DFT results

Within r2SCAN+rVV10, the reaction GaCl3(g) + NH2* → NH(GaCl2)* + HCl(g) (exchange with a surface group; the two bonds swap partners) at a surface Ga atom on otherwise clean GaN(10-10) surface (a neighbouring N bears H, 1.32 nm² cell) (remark: not checked against measurements) is found to have an adsorption energy before reaction, E(adsorbed) − E(separated) of -2.87 eV.

N on Si's site with added H near the interface of nitrided SiO2 on Si(001) (2.6 Å into the Si from interface 1) was studied in HISS (remark: one site in one model; the passivant doesn't stay bonded at the defect; includes a wider rearrangement of the stack; the same calculation in HSE06 missed its lab check), where its (+2/+1) charge transition level above the Si VBM equals 0.01 eV, its (+1/0) charge transition level above the Si VBM equals 0.66 eV and its (0/-1) charge transition level above the Si VBM equals 1.24 eV.